First-principles data

Within r²SCAN, tantalum vanadium carbide (Ta2V2C3) (space group C2/m) is found to have a cell volume per atom of 11 Å³/atom.

Ti4CoIr3As4 (space group P-43m) was studied in SevenNet-l3i5+D3(BJ) (machine-learned potential), where its modulus of rigidity (Hill average) equals 32.05 GPa, its E_VRH equals 89.93 GPa, its highest Gamma-point phonon wavenumber of the calculated cell equals 308.5 cm^-1, its ΔE_mix vs. F-43m TiIrAs and F-43m TiCoAs equals 11.12 meV atom⁻¹, its Poisson's ratio from the Hill-averaged bulk and shear moduli equals 0.403 and its longitudinal sound speed in the polycrystalline material equals 4.596 km s⁻¹.

Within GGA-PBEsol, the (311) surface of α-Sn (space group Fd-3m) (5.9 Å film, hydrogen-capped) is found to have a calculated energy band gap of 1.3 eV. In the lab, bulk Sn (α (gray tin), Fd-3m) shows a band gap of 0.0 eV (zero-gap).

Within LDA, CoSbS3 (space group C2/m) (remark: doubtful: so small a gap may close between the k-points) is found to have a calculated energy band gap of 0.1 eV.